Calculated properties

crystal  space group  functional  average volume per atom [Å³ per atom]
Hf3VN  Cmcm  r2SCAN+rVV10  16
AgBa<sub>2</sub>Sr  Pnma  r2SCAN+SOC  48